Computed values

formula, space group, case, functional, remark, top zone-centre optical mode [cm⁻¹]
Fr2BaSrF6, Fm-3m, -1% biaxial strain in the (111) plane, HSE, without LO-TO splitting, 422
Li2TlAsBr6, R-3, -, r²SCAN, without LO-TO splitting, 275